compound  symmetry  theory  field gradient Vzz (Zn) [×10²¹ V/m²]  field gradient's asymmetry (Zn)  quadrupole coupling size (Zn) [MHz]  highest NQR line (Zn) [MHz]
Ba3Pd3Zn  #63  r²SCAN  8.30  0.77  24.5  6.72